First-principles data

| compound | symmetry | case | functional | remark | E − E(Pm$\bar{3}$m) [meV atom⁻¹] |
|---|---|---|---|---|---|
| simple cubic tin | - | started as R-3m | LDA | doubtful | -12.78 |
| sodium niobate | Pna2$_1$, No. 33 | - | LDA | - | -33.70 |
| orthorhombic potassium niobate | - | started as Amm2 | r2SCAN | doubtful: it includes the strain energy of another functional's geometry | -14.51 |
| cesium lead chloride | Amm2, No. 38 | - | PBEsol | - | -13.28 |
| SrZrO3 | P4/mbm | - | r2SCAN | doubtful: it includes the strain energy of another functional's geometry | -33.41 |
| tetragonal lead titanate | P4mm, No. 99 | - | PBEsol | - | -17.79 |
| lead hafnate | Amm2, No. 38 | - | AM05 | doubtful: it includes the strain energy of another functional's geometry | -33.46 |
| rhombohedral lead zirconate | R3m, No. 160 | - | r2SCAN | - | -54.14 |
| yttrium orthoaluminate | R$\bar{3}$c, No. 167 | - | PBE | doubtful: it includes the strain energy of another functional's geometry | -115.6 |
| perovskite strontium stannate | Pnma, No. 62 | - | PBE+D3(BJ) | doubtful: it includes the strain energy of another functional's geometry | -57.48 |
| sulfur | P3$_1$21, No. 152 | - | r2SCAN+rVV10 | - | -572.9 |
| rubidium cadmium bromide | P6$_3$mc, No. 186 | - | r2SCAN | - | -18.81 |